{"compound": "TaYC2", "space_group": "R-3m", "system": "B substitutional on C, 1 of 14 replaced", "method": "SevenNet-l3i5 (machine-learned potential)", "energy of substitution [eV]": 0.60}
{"compound": "ordered Ga0.125Al0.875", "space_group": "Cmmm", "system": "Si substitutional on Ga, 1 of 4 replaced", "method": "PBEsol", "energy of substitution [eV]": 0.26}
{"compound": "ordered GaSe0.75S0.25", "space_group": "P3m1", "system": "Fe substitutional on Ga (site 4 of 4), +2% biaxial strain in the (0001) plane, 1/16 doping", "method": "PBE+D3(BJ)", "remark": "doubtful", "energy of substitution [eV]": 1.81}
{"compound": "OsZrP", "space_group": "P31m", "system": "Se substitutional on P (next to 6 Os and 3 Zr), 1 of 9 replaced", "method": "LDA", "remark": "doubtful: it includes the strain energy of another functional's geometry", "energy of substitution [eV]": 2.17}
{"compound": "ordered Ga0.8Al0.2Sb", "space_group": "Cm", "system": "P substitutional on Sb (site 1 of 5), 1 of 15 replaced", "method": "MACE-MPA-0 (machine-learned potential)", "energy of substitution [eV]": -0.34}
{"compound": "θ-aluminium oxide", "space_group": "C2/m", "system": "Ga substitutional on Al (4-fold site), 1 of 12 replaced", "method": "MACE-MPA-0 (machine-learned potential)", "energy of substitution [eV]": 2.85}
{"compound": "Ga2ScN3", "space_group": "P63mc", "system": "As substituting for N (next to 3 Ga and 1 Sc), 1 in 24", "method": "vdW-DF-cx", "remark": "doubtful: it includes the strain energy of another functional's geometry", "energy of substitution [eV]": 2.11}
{"compound": "HfMg4N4", "space_group": "P-43m", "system": "O substitutional on N, 1 of 16 replaced", "method": "LDA", "remark": "doubtful: it includes the strain energy of another functional's geometry", "energy of substitution [eV]": -1.79}
{"compound": "W2GeSi3", "space_group": "Fdd2", "system": "Ga substituting for Si (next to 3 Ge, 2 Si and 5 W), 1 in 12", "method": "LDA", "energy of substitution [eV]": 0.46}
{"compound": "Si2N2O", "space_group": "Cmc21", "system": "S substituting for N, 1 in 12", "method": "SevenNet-l3i5+D3(BJ) (machine-learned potential)", "energy of substitution [eV]": 3.53}
{"compound": "Fe2As (diiron arsenide)", "space_group": "P4/nmm", "system": "Cu substitutional on Fe (12-fold site), 1 of 16 replaced", "method": "PBEsol", "energy of substitution [eV]": 0.72}
{"compound": "WNb3Hf2N6", "space_group": "P3m1", "system": "Ta substitutional on W, 1 of 4 replaced", "method": "PBE", "energy of substitution [eV]": -2.70}
{"compound": "gamma-brass Zn8Ag5", "system": "Cd substitutional on Zn (12-fold site), 1 of 16 replaced", "method": "PBEsol", "energy of substitution [eV]": 0.13}
{"compound": "rutile-type ZrO2", "space_group": "P42/mnm", "system": "Y substituting for Zr, 1 in 8", "method": "PET-OMAD-S (machine-learned potential)", "energy of substitution [eV]": 2.23}
{"compound": "HfSiC2", "space_group": "P3m1", "system": "Ga substitutional on Si (site 3 of 3), 1 of 9 replaced", "method": "PET-OMat-S+D3(BJ) (machine-learned potential)", "energy of substitution [eV]": 1.42}
{"compound": "Zr3O", "space_group": "R-3c", "system": "N substitutional on O, 1 of 8 replaced", "method": "MACE-MPA-0 (machine-learned potential)", "energy of substitution [eV]": 2.17}
{"compound": "GaIn7TeSe7", "space_group": "P3m1", "system": "Sb substitutional on Se (site 4 of 7), 1 of 28 replaced", "method": "MACE-MPA-0+D3(BJ) (machine-learned potential)", "energy of substitution [eV]": 1.56}
{"compound": "MoSSe", "space_group": "P-6m2", "system": "P substituting for Se, 1 in 8", "method": "LDA", "remark": "doubtful: it includes the strain energy of another functional's geometry", "energy of substitution [eV]": 1.26}
{"compound": "GeSi2", "space_group": "P1", "system": "In substitutional on Si (site 4 of 8), 1 of 16 replaced", "method": "PBE", "energy of substitution [eV]": 1.11}
{"compound": "VSi2", "space_group": "P3112", "system": "Zn substituting for Si, 1 in 18", "method": "r2SCAN", "energy of substitution [eV]": 0.97}
{"compound": "Nb2C", "space_group": "P-3m1", "system": "B substituting for C, under -1% of biaxial strain in the (0001) plane, 1 in 9", "method": "r2SCAN", "energy of substitution [eV]": 0.84}
{"compound": "SiC", "space_group": "Cmc21", "system": "P substituting for C (site 1 of 2), under +2% of biaxial strain in the (11-20) plane, 1 in 16", "method": "PBEsol+D3", "remark": "doubtful: it includes the strain energy of another functional's geometry", "energy of substitution [eV]": 2.21}
{"compound": "Ga3As2Sb", "space_group": "I-4m2", "system": "Zn substitutional on Ga (next to 4 As), 1 of 15 replaced", "method": "SevenNet-l3i5 (machine-learned potential)", "energy of substitution [eV]": 0.12}
{"compound": "Al3N2As", "space_group": "Cm", "system": "Ge substitutional on As, 1 of 5 replaced", "method": "PBE", "energy of substitution [eV]": 0.13}